Formula & Space group & Theory & Remark & Formation enthalpy [eV atom⁻¹] & measured \\
\hline
monoclinic RuAlC & P2$_1$/m, monoclinic & RPA@r2SCAN & - & 0.38 & - \\
cubic NaBaCdSb & F-43m, cubic & DFT-r2SCAN & - & -0.64 & - \\
tetragonal MoSn$_4$ & I-42m, tetragonal & DFT-r2SCAN & - & 0.20 & - \\
orthorhombic Hf$_2$CrMoN$_2$ & Amm2, orthorhombic & DFT-r2SCAN & - & -0.86 & - \\
Cr3Cu & P63/mmc & MS1 & doubtful: it includes the strain energy of another functional's geometry & 0.45 & - \\
rhombohedral BaGa$_2$B$_2$O$_7$ & R32, rhombohedral & LAK & doubtful: it includes the strain energy of another functional's geometry & -2.59 & - \\
tetragonal WPtNi$_2$Ge$_2$ & P4mm, tetragonal & PET-OMat-S (machine-learned potential) & - & -0.08 & - \\
monoclinic Mg$_4$S$_2$I$_3$Br & Cm, monoclinic & rVV10 & - & -1.49 & - \\
orthorhombic ZrV$_2$C$_2$ & Immm, orthorhombic & DFT-PBEsol & - & -0.71 & - \\
orthorhombic Ni$_2$CoAl$_3$ & Cmmm, orthorhombic & DFT-PBEsol & - & -0.64 & - \\
Hf3ZrC3N & Amm2 & LAK & doubtful: it includes the strain energy of another functional's geometry & -1.30 & - \\
triclinic Mo$_2$FeTe$_4$ & P-1, triclinic & DFT-r2SCAN & - & -0.20 & - \\
ZrCrAs & Pnma & DFT-r2SCAN & - & -0.81 & - \\
Sc2HfIn & P4/mmm & LAK & - & -0.23 & - \\
Cs3Nb2S11 & C2/c & DFT-r2SCAN & doubtful: it includes the strain energy of another functional's geometry & -1.05 & - \\
tetragonal ZnScBi & P4/nmm, tetragonal & DFT-HSE06 & doubtful: it includes the strain energy of another functional's geometry & -0.41 & - \\
orthorhombic C$_2$As$_2$Te$_3$ & Pnma, orthorhombic & r2SCAN+rVV10 & - & 1.00 & - \\
orthorhombic phosphorus(III) oxide & Cmc2$_1$, orthorhombic & DFT-HSE06 & doubtful: it relaxed to a cell whose proportions differ from the given one's by over 8% & -1.59 & P4O6 (P21/m): formation enthalpy -1640.1 kJ/mol, or -1.6998 eV/atom (298 K) \\
TiW2S2Se4 & P3m1 & HSE06+D3(BJ) & doubtful: it includes the strain energy of another functional's geometry & -0.86 & - \\
triclinic Zr$_{10}$MoW & P-1, triclinic & optB88-vdW & doubtful: it includes the strain energy of another functional's geometry & 0.02 & - \\
MoMnOsZn & F-43m & MACE-MPA-0 (machine-learned potential) & - & 0.10 & - \\
Y3SiN & Cmcm & WC & doubtful: it includes the strain energy of another functional's geometry & -1.19 & - \\
tetragonal URuIn$_5$ & P4/mmm, tetragonal & DFT-r2SCAN & not the ground state & -0.24 & - \\
Ni2In & Cmcm & PET-OMat-S (machine-learned potential) & - & -0.04 & - \\
1T-SnSe2 & P-3m1 & rVV10 & - & -0.30 & formation enthalpy -124.7 kJ/mol (298 K) \\
orthorhombic Pt$_6$Pd$_5$Si & Cmmm, orthorhombic & DFT-HSE06 & doubtful: it includes the strain energy of another functional's geometry & -0.21 & - \\
rhombohedral HgZn$_3$STe$_3$ & R3m, rhombohedral & PET-MAD-S 1.6 (machine-learned potential) & - & -0.52 & - \\
monoclinic TaNb$_2$W$_3$Al$_2$ & C2, monoclinic & DFT-r2SCAN & - & -0.15 & - \\
tetragonal Mo$_2$Co$_5$NiAl$_4$ & I4/mmm, tetragonal & OFR2 & - & -0.39 & - \\
rhombohedral Pb$_2$CdSnS$_4$ & R3m, rhombohedral & MS-B86bl & doubtful: it includes the strain energy of another functional's geometry & -0.38 & - \\
triclinic C$_{16}$H$_{22}$Se$_8$ & P-1, triclinic & HSE06+D3(BJ) & - & 0.09 & - \\
Sr2NdRuO6 & Fm-3m & SevenNet-l3i5 (machine-learned potential) & - & -2.28 & - \\